PBEsol+DMFT gives a Nb_Hf center (site 1 of 2) in Hf2ZrVSe8 (hafnium zirconium vanadium selenide) [P2/m] (on 1 of 4 sublattice sites) a maximum dynamically screened moment of a d shell in the paramagnetic state of 1.560 μB and a largest instantaneous d-shell magnetic moment of 2.238 μB.
HSE06 hybrid DFT predicts that a (001) slab of Ti-Ta-Nb compound TiTa2Nb6 [C2/m] (slab thickness = 15.1 Å) has a vacuum work function of 3.88 eV.
MVS predicts that a Cr_Ru center in FeSi-type RuSi (on 1 of 16 sublattice sites) (remark: doubtful: the moment doesn't fit the electron count, so bands are partly filled on this k-mesh) has a total spin moment per cell of 3.407 μB and a largest on-site spin moment of 2.919 μB.
r²SCAN+D3(BJ) predicts that Ta2Nb2MoSe10 (tantalum niobium molybdenum selenide) [Cm] has a unit-cell edge length a of 5.933 angstrom, a lattice parameter b of 3.425 angstrom and a lattice parameter c of 32.10 angstrom.
r2SCAN meta-GGA gives Pd substituting for Ni in Ru3NiAl4 [Pmmm] (1 in 4) a DOS near EF (about ±0.4 eV) of 0.502 states/eV per atom.
r2SCAN meta-GGA predicts that a (10-11) slab of Mg-Ga compound Mg3Ga [R-3m] (slab thickness = 10.4 Å) (remark: doubtful: the cells may differ in a second way, such as a distortion that only some of them made, so their differences needn't come from the stated change) has a vacuum work function of 3.74 eV.
HISS gives Cd2Zn4S3Te3 [P3m1] a calculated largest eigenvalue gap in the neighborhood of the Fermi level of 1.167 eV and a calculated energy gap between occupied and unoccupied states of 1.167 eV.
r2SCAN meta-GGA gives a (100)-oriented film of YIr2P2 (yttrium iridium phosphide) (with a thickness of about 8 Å, orientation given in the ordered crystal's own axes) a vacuum work function of 4.21 eV.
optB88-vdW predicts that a Cl_Se center (site 1 of 4) in 4Ha-TaSe2 (on 1 of 24 sublattice sites) (remark: doubtful: it includes the strain energy of another functional's geometry) has a substitution energy of -0.95 eV.
rMS-RPBEl gives a Va_Si (q = 0) center (site 3 of 3) in Ti4Si3Ge [P2/m] (32-atom simulation cell) a DOS near EF (about ±0.4 eV) of 0.622 states/eV per atom.
HSE12s predicts that a (100)-oriented Ga3Al2N2P3 surface [I-4m2] (slab thickness = 5.4 Å) has an IP of 4.93 eV.
MACE-MPA-0 (machine-learned potential) predicts that Zn2Ge3O8 [C2/m] has a lowest optical-branch frequency at the BZ center (negative for an imaginary mode) of 120.6 1/cm.
r2SCAN meta-GGA gives a (101) slab of RbSrSb (rubidium strontium antimonide) [P4/nmm] (slab thickness = 9.3 Å) a surface energy σ of 0.32 J m⁻².
DFT (PBEsol) predicts that a (100) slab of Mn-Ni compound Mn3Ni [I4/mmm] (slab thickness = 7.0 Å) (remark: doubtful) has a DOS near EF (about ±0.2 eV) of 1.224 states/eV per atom, a spin polarization near EF of -27.04 % and a largest on-site spin moment of 2.743 μB.
DFT (PBEsol) gives a (11-20) slab of V4AuAlC2 (vanadium gold aluminum carbide) [P-6m2] (slab thickness = 5.8 Å) a surface energy σ of 3.00 J m⁻².
r²SCAN-L gives the Ta-Mo compound Ta5Mo4 [I4/mmm] a DOS near EF (about ±0.2 eV) of 0.721 states/eV per atom.
DFT (PBEsol) predicts that Ru5Ni3 [P3m1] has a ΔEf of 0.09 eV per atom.
r²SCAN+D3(BJ) gives a Va_Se (q = 0) center (site 1 of 5) in Hf3Ti2Se10 (hafnium titanium selenide) [P-3m1] (45-atom simulation cell) an average outward displacement of the defect's nearest neighbors of 0.289 angstrom and a largest displacement of a host atom of 0.308 angstrom.
r2SCAN meta-GGA gives a (100) slab of BeZnS2 (beryllium zinc sulfide) [Pna2_1] (slab thickness = 15.5 Å) a calculated band gap Eg of 3.76 eV.
vdW-DF2 gives a two-dimensional (2D) nanosheet of AsSe2 [C2/m] (number of layers: 1) an E_vac − E_CBM of 4.42 eV.
HSE06 hybrid DFT gives AuSnAs (gold tin arsenide) [C2] (remark: doubtful: it includes the strain energy of another functional's geometry) a ΔEf of -0.10 eV per atom.
r2SCAN meta-GGA predicts that ZrFe2OsB2 (zirconium iron osmium boride) [Cmmm] has a DOS near EF (about ±0.4 eV) of 0.594 states/eV per atom, a spin polarization near EF of -31.88 % and a largest on-site spin moment of 2.003 μB.
MEAM (force field) predicts that MnFe3Co10 [Pm] has a bulk modulus B of 190 GPa.
mBEEF predicts that MgTiZn2 [Fm-3m] (remark: doubtful: it includes the strain energy of another functional's geometry) has a ΔEf of -0.14 eV per atom.
SCAN+rVV10 gives Ba2TeSeS2 [Pm] a calculated band gap Eg of 0.69 eV.
r2SCAN meta-GGA predicts that a (11-20)-oriented Zr4SnC2Sb surface [P-6m2] (slab thickness = 5.1 Å) has an average nearest-neighbor distance of 2.391 angstrom, a film thickness (nucleus to nucleus) of 4.205 angstrom and a minimum nearest-neighbour distance of 2.164 angstrom.
HSE06+D3(BJ) gives a two-dimensional (2D) nanosheet of Sb6S4Se2Te3 [Cm] (number of layers: 2) a calculated smallest valence-to-conduction band gap at the same k-point of 0.711 eV and a hole effective mass mh* harmonically averaged over directions of 0.542 mₑ.
MACE-MPA-0 (machine-learned potential) gives a Cl_S center (site 4 of 7) in NbW3S7Se [Cm] (on 1 of 14 sublattice sites) (remark: doubtful: it includes the strain energy of another functional's geometry) a substitution energy of 0.13 eV.
r²SCAN+D4+SOC predicts that a Va_Se (q = 0) center (site 2 of 3) in Cd4HgS2Se3 [P1] (30-site supercell, all Δμ = 0 relative to the elemental phases) (remark: doubtful: it includes the strain energy of another functional's geometry) has a formation enthalpy of 2.44 eV.
DFT (PBEsol) predicts that a Va_Mo (q = 0) center (next to 1 V and 7 W) in V-W-Mo compound VW5Mo6 [Immm] (24-site supercell, all Δμ = 0 relative to the elemental phases) has a formation enthalpy of 3.69 eV.
optB88-vdW gives a neutral Zr vacancy (site 2 of 2) in Zr3Pd12In [P4/mmm] (32-atom cell, from the pure elements) (remark: doubtful: it includes the strain energy of another functional's geometry) a formation enthalpy of 4.79 eV.
PET-OMat-S (machine-learned potential) predicts that a (111) slab of Rh-Ga compound Rh3Ga [Pm-3m] (slab thickness = 8.8 Å) has a surface energy σ of 1.51 J m⁻².